Relaxed structures from a DFT study of interstitial H in amorphous In-Ta oxide (In:Ta = 5:1)

They can include metastable forms and reference structures, such as a clean host or a free molecule. Learned potentials proposed many of the starting structures, and made any amorphous part.

A periodic cell (HIn50O100Ta10, charge -1), relaxed in HSE06:
161
Lattice="12.7483 0 0 0 12.7483 0 0 0 12.7483" pbc="T T T"
O 4.516 6.615 0.046
In 6.256 11.121 0.092
O 0.042 6.693 0.166
O 12.52 0.843 0.388
O 7.683 6.68 0.357
In 4.136 8.636 0.467
O 0.135 9.518 0.536
O 3.945 10.686 0.46
O 1.749 2.594 0.635
In 8.301 8.752 0.639
In 0.027 11.611 0.99
Ta 12.495 2.559 1.27
In 4.755 4.666 1.263
O 10.2 8.198 1.288
O 10.694 11.53 1.303
O 7.953 10.695 1.43
O 2.624 5.086 1.488
O 2.482 7.846 1.649
O 3.322 0.075 1.68
O 4.744 2.581 1.744
In 11.299 6.076 1.657
In 8.943 3.056 2.005
In 5.992 0.972 2.058
O 0.1 4.506 2.11
O 8.081 1.129 2.164
O 10.888 2.434 2.157
O 7.052 4.063 2.168
O 5.595 11.663 2.219
O 1.577 10.946 2.263
In 2.848 1.949 2.386
O 4.829 9.27 2.436
O 9.51 5.329 2.502
In 7.453 6.22 2.481
In 9.144 12.143 2.542
In 0.936 8.899 2.619
Ta 3.566 11.007 2.58
O 5.39 6.161 2.657
O 0.693 1.747 2.901
O 7.91 8.325 2.856
O 11.96 7.514 3.012
Ta 1.691 4.938 3.211
In 10.037 8.695 3.277
In 6.645 10.065 3.284
In 3.932 7.53 3.355
O 3.203 3.764 3.517
H 3.194 5.906 3.696
O 2.783 9.357 3.808
O 10.131 10.65 3.893
In 6.617 3.492 4.097
O 5.948 1.512 4.215
O 7.752 11.597 4.242
O 3.892 11.734 4.224
O 1.188 6.506 4.286
O 8.798 3.158 4.396
O 12.638 9.106 4.548
O 11.547 5.417 4.599
O 2.604 1.408 4.697
O 1.121 3.701 4.704
In 9.508 5.229 4.699
O 7.452 5.598 4.65
O 0.184 12.349 4.842
O 9.637 0.504 4.944
Ta 0.583 1.353 4.855
O 10.072 7.41 4.966
Ta 12.163 7.237 5.117
O 5.595 9.579 5.093
O 11.586 2.281 5.244
In 6.878 0.253 5.546
In 3.21 3.337 5.606
O 5.31 4.054 5.6
O 4.249 7.202 5.558
Ta 9.527 11.319 5.628
In 3.583 9.648 5.769
Ta 9.733 2.16 5.869
In 3.654 0.13 6.001
In 5.941 6.127 6.019
In 0.286 10.493 5.974
In 12.435 4.196 6.058
O 8.617 9.661 6.063
In 2.362 6.673 6.369
O 2.291 11.324 6.439
O 1.92 8.661 6.494
O 10.129 4.101 6.55
O 0.238 6.193 6.621
O 11.047 11.177 6.619
O 0.97 1.622 6.728
O 7.738 2.017 6.687
O 5.452 12.025 6.734
O 11.587 8.12 6.829
In 6.609 9.635 6.827
O 8.284 12.118 6.899
O 4.119 2.007 7.038
O 2.528 4.721 6.974
In 9.523 8.081 7.04
O 7.1 7.618 7.066
In 6.043 3.042 7.388
O 10.26 1.51 7.612
O 6.124 5.089 7.92
O 4.606 9.755 8.011
O 12.491 3.771 8.12
O 0.211 10.013 8.062
O 9.282 6.368 8.175
In 12.396 1.687 8.377
In 10.657 4.9 8.515
In 0.134 7.918 8.525
In 1.816 11.374 8.467
In 8.599 0.496 8.635
O 3.578 12.546 8.586
O 2.07 7 8.666
O 9.782 9.289 8.847
O 7.007 10.397 8.766
In 1.465 4.955 8.932
In 7.321 6.559 8.853
Ta 5.243 11.504 8.898
In 3.339 1.857 9.048
O 0.125 12.48 8.983
O 6.483 0.211 9.139
In 11.425 10.797 9.241
O 5.602 2.778 9.397
O 12.253 6.019 9.445
O 3.171 3.908 9.519
In 3.514 8.301 9.476
O 9.559 11.677 9.658
O 5.03 6.929 9.808
O 2.469 10.028 9.796
O 1.393 1.944 10.026
In 5.041 4.734 10.03
Ta 8.401 9.872 10.032
O 11.31 1.68 10.248
O 8.336 1.892 10.243
O 7.598 8.151 10.257
O 10.067 4.244 10.373
O 12.413 8.829 10.444
O 7.063 5.419 10.639
O 4.93 11.319 10.684
In 6.181 1.428 10.864
In 0.198 0.493 11.072
O 3.897 1.411 11.082
O 1.47 4.984 11.231
Ta 9.873 2.354 11.317
O 11.782 11.435 11.298
In 12.111 5.208 11.427
O 7.816 11.165 11.381
In 1.288 9.78 11.483
In 2.637 3.202 11.631
In 6.165 7.145 11.639
O 2.713 8.197 11.596
O 9.593 9.415 11.685
In 8.747 5.316 11.839
O 4.552 4.067 11.974
O 1.592 11.853 11.954
In 9.854 11.627 12.106
O 10.481 6.278 12.242
In 11.384 8.334 12.249
In 3.554 12.52 12.283
O 9.685 0.907 12.397
O 11.73 3.376 12.424
O 5.918 0.437 12.645
O 6.23 9.015 12.631
O 8.907 3.455 12.671
In 2.137 6.458 12.72

A periodic cell (HIn50O100Ta10, charge -1), relaxed in r2SCAN:
161
Lattice="12.7483 0 0 0 12.7483 0 0 0 12.7483" pbc="T T T"
In 2.136 6.551 0.04
In 6.317 11.116 0.123
O 4.567 6.612 0.156
O 12.491 0.792 0.329
O 0.042 6.668 0.296
O 7.738 6.705 0.445
In 4.204 8.661 0.52
O 3.99 10.696 0.482
O 0.175 9.529 0.619
O 1.696 2.594 0.662
In 8.461 8.734 0.734
In 0.118 11.642 1.113
O 10.767 11.493 1.19
Ta 12.418 2.486 1.274
In 4.741 4.665 1.357
O 8.036 10.714 1.436
O 4.659 2.549 1.587
O 2.543 5.174 1.561
O 10.441 8.136 1.62
O 3.328 0.046 1.677
O 2.565 7.923 1.698
In 11.372 6.103 1.821
In 5.938 1.009 1.995
In 8.951 3.091 2.01
O 8.015 1.188 2.068
O 10.808 2.161 2.146
O 6.971 4.16 2.121
O 12.703 4.348 2.182
O 5.633 11.695 2.211
In 2.804 1.913 2.372
O 1.621 10.929 2.374
In 9.227 12.31 2.361
O 9.564 5.267 2.518
In 7.399 6.27 2.547
O 4.851 9.318 2.518
Ta 3.613 11.032 2.613
In 0.958 8.863 2.669
O 0.646 1.67 2.894
O 5.293 6.163 2.869
O 7.954 8.358 2.87
Ta 1.572 4.916 3.202
O 0.149 6.825 3.243
In 6.731 10.124 3.229
O 3.202 3.787 3.368
In 3.894 7.574 3.456
In 9.981 8.883 3.545
O 10.162 10.936 3.757
O 2.816 9.401 3.958
O 5.813 1.578 4.131
In 6.67 3.5 4.069
O 12.112 9.085 4.221
O 7.747 11.685 4.201
O 8.761 3.122 4.265
O 2.424 6.234 4.256
O 3.982 11.75 4.286
O 2.585 1.377 4.576
O 7.511 5.713 4.648
In 9.554 5.188 4.691
O 0.142 12.26 4.701
Ta 0.526 1.283 4.849
O 1.18 3.678 4.777
O 9.575 0.573 4.873
O 11.619 5.308 4.92
O 10.194 7.306 4.9
O 5.886 9.621 5.102
Ta 12.273 7.182 5.25
In 6.675 0.225 5.443
O 11.592 2.26 5.396
In 3.357 3.323 5.379
O 5.405 4.14 5.537
Ta 9.555 11.483 5.493
O 4.342 7.52 5.73
O 8.905 9.588 5.727
In 3.922 9.858 5.75
O 1.115 8.337 5.795
In 0.245 10.367 5.756
Ta 9.669 2.198 5.929
In 6.007 6.254 6.022
In 3.416 0.171 6.085
In 12.569 4.091 6.352
In 2.496 6.799 6.389
O 2.259 11.099 6.378
O 9.611 4.037 6.525
O 0.556 6.057 6.518
O 7.58 1.863 6.628
O 11.056 11.283 6.584
O 1.124 1.244 6.671
O 5.287 11.962 6.688
O 3.198 4.85 6.848
In 7.006 9.867 6.751
O 8.118 11.873 6.825
O 4.096 2.067 6.978
O 11.525 7.843 6.973
In 9.485 7.972 7
O 7.261 7.753 7.101
In 6.028 3.124 7.34
H 2.478 4.34 7.309
O 10.043 1.4 7.587
O 1.214 3.607 7.925
O 6.185 5.185 7.89
O 4.446 9.768 7.982
O 0.131 9.96 7.961
O 9.361 6.324 8.296
In 1.692 11.38 8.386
In 8.391 0.475 8.539
In 12.633 1.96 8.463
In 10.635 4.693 8.467
O 3.453 12.596 8.496
O 2.105 7.164 8.569
In 0.018 7.921 8.661
O 9.706 9.353 8.74
O 6.906 10.355 8.811
In 11.279 11.06 8.829
Ta 5.107 11.483 8.838
In 7.397 6.573 8.889
O 0.081 12.609 8.858
In 3.252 1.976 8.982
O 6.348 0.2 9.091
O 5.616 2.837 9.347
In 1.571 5.184 9.264
O 12.306 5.873 9.45
O 3.242 4.01 9.635
In 3.56 8.402 9.553
O 9.456 11.731 9.597
O 2.334 10.05 9.753
O 5.052 6.983 9.871
Ta 8.364 9.869 10.018
O 1.397 1.937 10.146
In 5.114 4.769 10.094
O 11.302 1.703 10.227
O 8.267 1.874 10.213
O 7.636 8.143 10.32
O 10.044 4.241 10.434
O 12.55 8.52 10.627
O 4.776 11.276 10.622
O 7.086 5.436 10.693
In 6.13 1.468 10.831
In 0.169 0.413 11.03
O 3.898 1.425 11.014
O 11.831 11.293 11.004
Ta 9.817 2.315 11.274
O 1.482 5.018 11.396
O 7.83 11.138 11.372
In 12.058 5.205 11.501
In 1.233 9.81 11.484
O 2.767 8.254 11.63
In 2.704 3.19 11.719
In 6.205 7.161 11.709
O 9.636 9.37 11.765
In 8.765 5.298 11.907
O 4.609 4.08 12.037
In 9.978 11.58 11.976
O 1.584 11.851 12.023
In 3.584 12.498 12.232
O 10.465 6.325 12.317
O 9.668 0.838 12.354
In 11.425 8.312 12.379
O 11.67 3.36 12.467
O 5.865 0.394 12.584
O 8.861 3.395 12.673
O 6.3 9.014 12.722

A periodic cell (HIn50O100Ta10, charge -1), relaxed in HSE06:
161
Lattice="12.7483 0 0 0 12.7483 0 0 0 12.7483" pbc="T T T"
In 2.14 6.548 0.06
In 6.326 11.109 0.136
O 4.583 6.626 0.15
O 12.54 0.788 0.345
O 0.044 6.673 0.296
O 7.744 6.704 0.439
In 4.211 8.657 0.519
O 4.005 10.691 0.473
O 0.164 9.529 0.611
O 1.722 2.605 0.669
In 8.456 8.723 0.739
In 0.104 11.625 1.099
O 10.752 11.519 1.202
Ta 12.442 2.498 1.263
In 4.74 4.665 1.356
O 8.023 10.693 1.444
O 4.678 2.553 1.635
O 2.561 5.183 1.579
O 10.438 8.134 1.616
O 3.32 0.041 1.663
O 2.569 7.932 1.697
In 11.381 6.107 1.827
In 5.958 1.004 1.988
O 8.036 1.163 2.033
In 8.952 3.08 1.999
O 10.832 2.223 2.118
O 6.989 4.153 2.132
O 12.725 4.364 2.168
O 5.627 11.695 2.214
In 2.812 1.904 2.375
O 1.622 10.917 2.351
In 9.196 12.267 2.394
O 9.574 5.284 2.521
In 7.403 6.258 2.542
O 4.851 9.32 2.515
Ta 3.612 11.035 2.603
In 0.971 8.864 2.679
O 5.297 6.165 2.838
O 0.655 1.696 2.9
O 7.953 8.352 2.871
Ta 1.576 4.912 3.21
In 6.719 10.111 3.237
O 0.143 6.834 3.25
O 3.172 3.768 3.386
In 3.903 7.567 3.446
In 9.988 8.867 3.535
O 10.139 10.906 3.779
O 2.829 9.393 3.95
O 5.859 1.556 4.113
In 6.678 3.483 4.073
O 8.761 3.114 4.238
O 2.431 6.239 4.237
O 12.126 9.096 4.22
O 7.738 11.665 4.198
O 3.949 11.751 4.273
O 2.575 1.388 4.606
O 7.503 5.71 4.64
In 9.543 5.189 4.684
O 0.149 12.289 4.73
O 1.156 3.69 4.787
O 9.548 0.557 4.889
Ta 0.512 1.313 4.853
O 11.591 5.333 4.932
O 10.194 7.331 4.914
O 5.87 9.659 5.121
Ta 12.268 7.198 5.252
In 6.682 0.217 5.444
O 11.566 2.269 5.384
In 3.34 3.326 5.395
O 5.404 4.119 5.533
Ta 9.534 11.472 5.511
O 4.354 7.495 5.712
In 3.906 9.873 5.735
O 1.111 8.354 5.801
O 8.892 9.586 5.781
In 0.233 10.381 5.765
Ta 9.654 2.205 5.924
In 6.01 6.229 6.026
In 3.406 0.177 6.093
In 12.543 4.116 6.358
In 2.495 6.808 6.366
O 2.252 11.109 6.388
O 9.554 4.028 6.501
O 0.57 6.065 6.462
O 7.547 1.87 6.612
O 11.038 11.282 6.587
O 1.077 1.303 6.677
O 5.264 12.003 6.683
O 3.171 4.854 6.837
In 7.001 9.821 6.764
O 8.093 11.873 6.819
O 4.079 2.078 6.998
O 11.537 7.822 6.993
In 9.5 7.971 7.021
O 7.261 7.724 7.101
In 6.017 3.119 7.347
H 2.453 4.359 7.306
O 10.003 1.409 7.574
O 1.177 3.652 7.948
O 6.188 5.172 7.888
O 4.442 9.771 7.968
O 0.112 9.974 7.964
O 9.358 6.317 8.291
In 1.7 11.36 8.4
In 8.386 0.469 8.53
In 12.702 1.964 8.482
In 10.649 4.704 8.46
O 3.444 12.593 8.492
O 2.101 7.159 8.557
In 0.025 7.937 8.677
O 9.707 9.337 8.765
O 6.901 10.347 8.806
In 11.279 11.081 8.841
Ta 5.109 11.48 8.812
In 7.404 6.553 8.885
O 0.106 12.602 8.87
In 3.301 1.962 9.017
O 6.354 0.191 9.088
In 1.583 5.195 9.281
O 5.621 2.829 9.363
O 12.328 5.896 9.481
In 3.559 8.379 9.547
O 3.249 4.004 9.64
O 9.433 11.712 9.562
O 2.314 9.997 9.736
O 5.034 6.965 9.886
Ta 8.367 9.865 10.019
In 5.117 4.755 10.12
O 11.335 1.74 10.192
O 1.432 1.914 10.155
O 8.276 1.862 10.213
O 7.62 8.144 10.296
O 10.037 4.248 10.417
O 12.539 8.555 10.63
O 4.745 11.287 10.581
O 7.088 5.444 10.699
In 6.148 1.432 10.822
In 0.159 0.414 11.035
O 3.918 1.419 11.04
O 11.783 11.338 11.003
Ta 9.836 2.331 11.242
O 1.503 5.028 11.405
O 7.842 11.133 11.381
In 12.079 5.217 11.509
In 1.256 9.783 11.496
O 2.769 8.242 11.638
In 2.703 3.191 11.718
In 6.212 7.167 11.702
O 9.625 9.36 11.774
In 8.776 5.298 11.903
In 9.959 11.58 11.997
O 1.583 11.826 11.99
O 4.59 4.087 12.054
In 3.578 12.48 12.222
O 9.726 0.852 12.301
O 10.475 6.319 12.31
O 11.72 3.364 12.443
In 11.42 8.308 12.374
O 5.881 0.377 12.578
O 8.897 3.399 12.66
O 6.3 9.016 12.711
